[HSE06 on r2SCAN geometries] a-InGaZnO₄ at a low density of 5.53 g/cm³, In atom (neighbours O at 2.10, 2.12, 2.16, 2.20 and 2.25 Å; nearest metal Ga at 2.95 Å; 2.52 Å from the defect) at an O vacancy (charge +1; the missing O was bonded to 2 In and 1 Ga; nearest metals Ga at 1.9 Å, In at 1.9 Å, In at 2.5 Å, Zn at 3.2 Å and In at 3.5 Å) (remark: not checked against measurements; a learned potential made the glass; this method's Ga and In couplings were 30 to 70% too small in two measured radicals; the isotropic part lacks core polarization; this form is never the stable one in HSE06): a_iso(¹¹⁵In) = 41.1 MHz, smallest-magnitude principal value of the ¹¹⁵In hyperfine tensor = 38.8 MHz, principal value of A(¹¹⁵In) with the second-largest magnitude = 39.2 MHz, principal value of A(¹¹⁵In) with the largest magnitude = 45.4 MHz
[r2SCAN+rVV10] OH-terminated SiO₂(101) (α-cristobalite, single silanols, 4.9 OH nm⁻²), etch step (*O)Si(OH)3 + H2O(g) → *OH + Si(OH)4(g) (H2O breaking the last Si-O back bond; once the site has reacted with 2 H2O), 1.63 nm² cell (remark: charges from the smooth valence density): AIM atomic charge of the reacting Si at the TS geometry = 3.20 e, AIM atomic charge of the reacting H at the TS geometry = 0.71 e
[HSE06] monoclinic HfO₂, molybdenum in an interstitial position, net spin 2 μB at charge +2 and 1 μB at charge +1, in a metastable form at charge +1 (remark: the host also self-traps holes; such values missed their lab check): PL band width W(0 K) for hole capture by the +1 state = 0.49 eV
[r2SCAN+rVV10] bare Ru(0001), reaction Hf(NMe2)4 → C8H23HfN4* + H* (by C-H scission; Hf(NMe2)4 = tetrakis(dimethylamido)hafnium) at a full inhibitor layer of diethyl sulfide (bound by Et2S → C2H5S* + C2H5*; 2.5 per nm²), less one molecule per cell,, 1.57 nm² cell (remark: not checked against measurements; no path to this product was searched; the inhibitors move aside, over an unknown barrier): reaction energy from the separated reactants to the adsorbed products = -2.01 eV
[harmonic transition-state theory on rev-vdW-DF2] H₂O* + Cl* → HCl* + OH* step on the (111) surface of Al₃Sc with mixed Al/Sc termination (remark: this method missed its lab check on barriers): common logarithm of the rate constant of the forward reaction in s⁻¹ per site, at 200 °C and unit coverages = 3.3, common logarithm of the rate constant of the forward reaction in s⁻¹ per site, at 300 °C and unit coverages = 4.6, common logarithm of the rate constant of the forward reaction in s⁻¹ per site, at 400 °C and unit coverages = 5.6, common logarithm of the rate constant of the back reaction in s⁻¹ per site, at 300 °C and unit coverages = 9.2
[optB88-vdW//rev-vdW-DF2] the reaction HCOOH* + F* → HCOO* + HF* on Mo(110) precovered with 7.1 F per nm², 1.12 nm² cell (remark: not checked against measurements; the layer rearranges into a higher form than its reference, and a lower one may exist; an adsorbed state may be short-lived): reaction energy E_rxn, non-interacting separate adsorbates = 0.36 eV
[HSE06 ΔSCF on r2SCAN+rVV10 geometries] (2×1)-reconstructed Si(100) surface with each dimer atom capped by one H, C atom (in C9H24HfN3; bonded to 2 H, N and C; one of 3 alike) of the adsorbed product of the step Si-H* + Hf(NEtMe)4 → Si-Hf(NEtMe)3* + HNEtMe, coverage 0.85 per nm² (remark: not checked against measurements; the product may have lower forms): C 1s XPS peak shift in binding energy, referenced to C with bonds to 2 H, N and C in Hf(NEtMe)4 vapour = -0.05 eV